PBE0-D3(BJ) on r²SCAN+rVV10 geometries run on a-La₂Si₂O₇, reaction Si-O + CH3OH → Si-OCH3 + H-O of one molecule with one Si-O bond, at one 1.62 Å bond picked for a low transition state, with the attacked Si bonded to 4 O, and the leaving O to 1 Si and 2 La at angles of 85° and 125° to the bond (remark: barely checked against measurements; a learned potential made the glass; other bonds change too; probably about 0.2 eV too low, to judge by coupled cluster on molecules; the search is unsure in glasses with a metal) finished: saddle-point energy (isolated molecule + pristine glass taken as zero) = 0.08 eV
r²SCAN+rVV10 run on polar orthorhombic (Pca21) Hf0.25Zr0.75O2 with Ti on 6.25% of the cation sites, stress-free, one quasi-random Zr23Hf7Ti2O64 cell (remark: not checked against measurements) finished: cell length a = 5.254 Å, b-axis lattice parameter = 5.031 Å, cell length c = 5.059 Å
ωB97M-V/SMD//B3LYP-D4 with 12 explicit outer waters and a learned potential's vibrations run on the aqueous conversion of [Mo(C2H4NO2)(OH)3(H2O)] (octahedral, triplet, ligand bound by 1 amine N and 1 carboxyl O) to [MoO(C2H4NO2)(OH)(H2O)2] (octahedral, singlet, ligand bound by 1 amine N and 1 carboxyl O), balanced by liquid water; ligand, in any protonation state: glycinate (remark: not checked against measurements; unsure by about 10 kJ/mol) finished: standard ΔG at 25 °C = 5.0 kJ mol⁻¹
r²SCAN + T-matrix and Boltzmann transport run on monoclinic Ga₂O₃, S substituting for O, threefold (two octahedral Ga neighbors) O site, charge +2, S relaxed off the site, no free-carrier scattering, 1e20 defects/cm³, averaged over directions (remark: this method missed its lab check on dopants that give free carriers; the defect's scattering is probably a little low; probably a little high, from the phonon mesh) finished: lattice thermal conductivity reduction at room temperature = 22 %, increase in thermal resistivity at room temperature = 15 m K/kW
a mean-field microkinetic model on r²SCAN+rVV10//rev-vdW-DF2 (worse than guessing on published processes) run on three-pulse thermal ALD process for Mo₅Si₃ with MoI₄ first, SiCl₄ second and H₂ third on Si-terminated Mo₅Si₃(110), doses: 10 Pa for 2 s then 100 Pa for 10 s then 100 Pa for 10 s, with 5 s purges (remark: this model missed its lab check; growth from the precursor alone may be false; no growth of Mo5Si3; that may be false, as this functional puts deposition too far uphill) finished: net growth per cycle (GPC) of Mo at 100 °C = 0.00 atoms/nm², net growth per cycle (GPC) of Si at 100 °C = 0.00 atoms/nm², net growth per cycle (GPC) of Mo at 200 °C = 0.00 atoms/nm², net growth per cycle (GPC) of Si at 200 °C = 0.00 atoms/nm², net growth per cycle (GPC) of Mo at 300 °C = 0.00 atoms/nm², net growth per cycle (GPC) of Si at 300 °C = 0.00 atoms/nm²
r²SCAN+rVV10//rev-vdW-DF2 run on the reaction W(C2H5)Cl5* + H* → WCl5* + C2H6* on W(110) (remark: the same calculation in rev-vdW-DF2 missed its lab check; only an estimate, as no saddle converged) finished: E_act vs. separately adsorbed reactants = 0.17 eV
B3LYP-D4/C-PCM run on fifth transition state in the aqueous cleavage of the Si-Ge bond of SiF3-Ge(GeH3)3 (a cluster model of SiGe) by F⁻, 3 further explicit waters, etchant at 1 mol/L, associative path; at this point: H transfer finished: interatomic distance r(Si-Ge) for the bond to the departing group = 4.648 Å, absolute value of the imaginary frequency = 1250 cm^-1
HSE06 ΔSCF run on (001)-oriented monoclinic HfO₂ on amorphous SiO₂, Hf atom (bonded to 7 O at 2.06 to 2.25 Å; 2.7 Å from the defect's centre; 4.1 Å into the monoclinic HfO2 from the interface) at interstitial H (charge +1; 5.6 Å into the monoclinic HfO2 from the interface) in a stack (remark: atoms' shifts narrowly missed their lab check; one small model of the interface; the frozen core made Hf's shifts 21% too large in test molecules) finished: Hf 4f chemical shift relative to the same atom in the absence of the defect = 0.43 eV